First-principles data

* KPt2Se3 (R-3m), on the lattice of RbPt2Se3: r2SCAN calculated energy band gap 1.24 eV
* Cd₂MgO₄Zn (Imma): MACE-MPA-0 (machine-learned potential) lowest ω_opt(Γ) (< 0 if imaginary) 93.23 cm⁻¹